With GGA-PBEsol, we obtain for HfTi3P2 in I4mm a formation energy from the elements of -1.2 eV atom⁻¹. With GGA-PBEsol, we obtain for NiSc2P in Amm2 a formation energy from the elements of -1.1 eV atom⁻¹. With r²SCAN, we obtain for Li2Cs2SeTe in P4mm a formation energy from the elements of -1.3 eV atom⁻¹. With PET-OMAD-S (machine-learned potential), we obtain for AuRb4Br3 in Cmmm a formation energy from the elements of -1.4 eV atom⁻¹. Calculations on Hf2SnSiO8 in C2/m with HSE yield a formation energy from the elements of -2.8 eV atom⁻¹. With GGA-PBEsol, we obtain for ordered Si0.4Ge0.6 in R-3m a formation energy from the elements of 0.0 eV atom⁻¹. Calculations on Hg2Mn2STe3 in R3m with GGA-PBEsol yield a formation energy from the elements of 0.0 eV atom⁻¹. Calculations on In2Au in I4/mcm with TM yield a formation energy from the elements of -0.2 eV atom⁻¹. Measurements on In2Au (Fm-3m) find a formation enthalpy of -18 kcal/mol (298.15 K). Calculations on ScMgNO in Pmma with GGA-PBEsol yield a formation energy from the elements of -2.3 eV atom⁻¹. With r²SCAN, we obtain for Cu3Pt2Co in Cmcm (remark: doubtful) a formation energy from the elements of -0.1 eV atom⁻¹. With MS2, we obtain for Cd4SeTe3 in P4/mmm (remark: doubtful: it includes the strain energy of another functional's geometry) a formation energy from the elements of -0.3 eV atom⁻¹. With PET-MAD-S 1.6 (machine-learned potential), we obtain for Nb5TaAs2P4 in P1 a formation energy from the elements of -1.0 eV atom⁻¹.